First-principles data

r2SCAN meta-GGA run on InGaZnO4 in a low-density amorphous state at 5.24 g/cm³, O atom (bonded to 1 In and 2 Zn; 2.64 Å from the defect) at an O vacancy holding two H (charge +2; as one H on metal and a hydroxyl; the missing O was bonded to 2 Ga and 1 Zn; nearest metals Ga at 1.8 Å, Zn at 2.0 Å, Ga at 2.7 Å, Zn at 3.1 Å and Zn at 3.6 Å) (remark: not checked against measurements; a learned potential made the glass; without the cell's charged background, about 0.2 eV higher per unit of positive charge; with the core hole its sign may differ) finished: O 1s XPS binding energy shift (initial-state approximation) referenced to the mean of all O sites in the defect-free film = -0.43 eV, initial-state O 1s core-level binding energy shift relative to the same atom in the defect-free structure = 0.16 eV